{"formula": "AuBi2Te", "sg": "R-3m, no. 166", "case": "neutral gold antisite on the bismuth site, 28-atom simulation cell", "xc": "r2SCAN", "average nearest-neighbor outward relaxation at the defect site [Å]": -0.184, "largest displacement of a host atom [Å]": 0.242}